Simulation summary

compound & symmetry & functional & result \\
\hline
La6YMg2 & Fmmm & DFT-r2SCAN & La 5d contribution to N(E_F) in states per eV per La atom 1.22; La 4f contribution to N(E_F) in states per eV per La atom 0.13; Y 4d contribution to N(E_F) in states per eV per Y atom 1.70 \\
Al3 Ba1 & P6_3/mmc, no. 194 & DFT-r2SCAN & Ba 5d contribution to N(E_F) in states per eV per Ba atom 1.01; Al 3p contribution to N(E_F) in states per eV per Al atom 0.61 \\
Cu2 La1 Ni2 & I4/mmm, no. 139 & DFT-r2SCAN & La 5d contribution to N(E_F) in states per eV per La atom 0.43; La 4f contribution to N(E_F) in states per eV per La atom 0.049; Ni 3d contribution to N(E_F) in states per eV per Ni atom 0.49; Cu 3d contribution to N(E_F) in states per eV per Cu atom 0.096 \\
Au1 Cu1 Ga4 & P4/mmm, no. 123 & DFT-r2SCAN & Cu 3d contribution to N(E_F) in states per eV per Cu atom 0.083; Au 5d contribution to N(E_F) in states per eV per Au atom 0.081; Ga 4s contribution to N(E_F) in states per eV per Ga atom 0.083; Ga 4p contribution to N(E_F) in states per eV per Ga atom 0.27 \\